Simulation summary

B3LYP-D4/C-PCM with 12 explicit outer waters gives [Ru(C₂H₈N₂)(H₂O)₄]3+ in water (octahedral, doublet, ligand bound by 2 amine N; ligand, in any protonation state: ethylenediamine) a ⟨r(Ru–N_amine)⟩ of 2.083 Å, an average Ru–OH₂ bond length of 2.069 Å, a total number of HBs donated to the outer solvating waters of 10 and a number of solute–outer water hydrogen bonds with the solute as acceptor of 1.
optB88-vdW//r2SCAN+rVV10 predicts that the reaction [C2H3O2]* + Ru(dmbd)(CO)3 → [C2H3O2]Ru(dmbd)(CO)2* + CO (Ru(dmbd)(CO)3 = tricarbonyl(2,3-dimethylbutadiene)ruthenium) at a full inhibitor layer of acetic acid (bound by AcOH + NH2* → C2H3O2* + NH3; 4.3 per nm²), less one molecule per cell, on amorphous Si3N4 with 4.3 NH2 and 4.3 NH per nm² (1.16 nm² cell) (remark: not checked against measurements; an unconfirmed saddle; its edge-sharing tetrahedra may be unusually reactive; one patch of a glass that a learned potential made; the slab has a lower form) has a transition-state energy relative to the separated reactants of 0.79 eV and an energy barrier with respect to the adsorbed state of 1.74 eV.
HSE06 on r2SCAN geometries gives an extra Mo atom in amorphous fluorosilicate glass (SiOF) with 7% F (charge +1, Fermi level at mid-gap, mean over cells' lowest sites) (remark: not checked against measurements; the glass is a bond-switching model) a solution energy (atomic Mo reference) of -1.41 eV.
GGA-PBEsol predicts that the band of the wag of CH2 bonded to C and Si (one mode per cell) at the reacting site after the step O-H* + Si(nPr)Cl3 → O-Si(nPr)Cl2* + HCl on a-SiO₂ surface at a coverage of 4.1 OH/nm² (1.5 nm² cell) (remark: such values missed their lab check in r2SCAN+rVV10; one small patch, and a learned potential made the glass; the product may have lower forms) has a harmonic vibrational wavenumber ν̃ of 1175 cm⁻¹.
ωB97X-D3(BJ) predicts that the transition state of the gas-phase oxidative addition RhCl(PF3)2 + SiH4 → RhH(SiH3)Cl(PF3)2 (singlet path, step 2 of 2) has a magnitude of ν_imag of 81 cm⁻¹ and a sum of Hirshfeld charges on the atoms of the first reactant of 0.07 e.
GGA-PBEsol gives a rock-salt MgO supercell with 2 of its 16 Mg atoms replaced by Be (one quasi-random cell, (111) film at 0% biaxial strain, space group Cm, pseudocubic axes a ≤ b ≤ c) (remark: not checked against measurements; includes local shifts around the defects) a polar displacement parallel to a averaged over magnesium sites of 0.027 Å, a b component of the average Mg polar displacement of 0.027 Å, an average Mg polar off-centering along c of 0.012 Å and an ionic polarization calculated from formal charges of 19.2 μC/cm2.
ωB97M-V/SMD//B3LYP-D4 with no outer waters and a literature proton hydration energy gives the aqueous equilibrium [CdCl3(H2O)3]⁻ ⇌ [CdCl3(OH)]²⁻ + 2 H2O + H⁺ (remark: this method missed its lab check; the method's mean absolute error on like measurements is 4.1 log units) an acid dissociation constant (pKa) at 25 °C of 9.0 and a Δ_rG⦵(25 °C) of 51.1 kJ/mol.
LAK on r2SCAN geometries predicts that an In atom (bonded to 4 O; 3.57 Å from the defect) at an O vacancy (charge 0; the missing O was bonded to 3 In; nearest metals In at 1.8 Å, In at 2.0 Å, In at 2.0 Å, Ga at 3.2 Å and In at 3.6 Å) in amorphous In-Ga oxide (In:Ga = 1:1) (remark: such values missed their lab check, which had only other elements; a learned potential made the glass; the sign means little, as η is near 1) has a ¹¹⁵In quadrupolar coupling constant C_Q of 282 MHz.
transition-state theory on ωB97M-V//r2SCAN+rVV10 predicts that the reaction O-H* + HfCp2Cl2 → O-Hf(C5H5)Cl2* + CpH (HfCp2Cl2 = dichlorobis(cyclopentadienyl)hafnium) at a full inhibitor layer of (dimethylamino)trimethylsilane (bound by SiMe3(NMe2) + H* → SiC3H9* + C2H7N; 2.5 per nm²) on amorphous HfO₂ with 6.7×10¹⁴ OH/cm² (1.19 nm² cell, gas at 10 Pa) (remark: not checked against measurements; from a constrained structure, not a true saddle; one patch of a glass that a learned potential made; with estimated vibrations) has a common logarithm of the forward reaction rate coefficient (per second, from the adsorbed state) at 250 °C of -15.6.
harmonic transition-state theory on rev-vdW-DF2 predicts that Hf(NH₂)(ads) → Hf(NH)(ads) + H(ads) on HfN(100) with mixed Hf/N termination (remark: this method missed its lab check on barriers; the program warned about an electronic state; the barrier may be too low, as DFT didn't follow the whole path) has a log10 k_fwd (s⁻¹) at 200 °C of 6.0, a log10 k_fwd (s⁻¹) at 300 °C of 7.2, a log10 k_fwd (s⁻¹) at 400 °C of 8.1 and a lg(k_rev/s⁻¹) at 300 °C, site-normalised, unit coverages of 1.1.
RPBE predicts that C at the asymmetric 35.4° grain boundary (1 -4 1)/(-11 -4 5) (Σ27) in bcc Mo (lowest arrangement found, 6.33 solute atoms per nm²) (remark: not checked against measurements; the solute changed the boundary's structure) has a per-solute average segregation energy vs. the ground-state site in bulk Mo, negative if bound of -1.98 eV.
LAK on r2SCAN geometries predicts that an In atom (neighbours O at 2.14, 2.16, 2.18, 2.19, 2.23 and 2.27 Å; nearest metal Zn at 3.08 Å; 6.01 Å from the defect) at an O vacancy (charge +1; the missing O was bonded to 2 In, 1 Ga and 1 Zn; nearest metals Zn at 2.2 Å, In at 2.3 Å, In at 2.3 Å, Ga at 2.5 Å and Zn at 3.3 Å) in amorphous InGaZnO₄ (a-InGaZnO₄) (remark: a learned potential made the glass; the structure isn't a minimum in HSE06; it may ionize in a larger cell; this form is never the stable one in HSE06) has a s contribution to the local spin moment in the PAW sphere of 0.002 electrons, a p contribution to the atom's net spin in its projector augmented-wave (PAW) sphere of 0.001 electrons and an atomic d spin population ρ_d within the PAW radius of 0.000 electrons.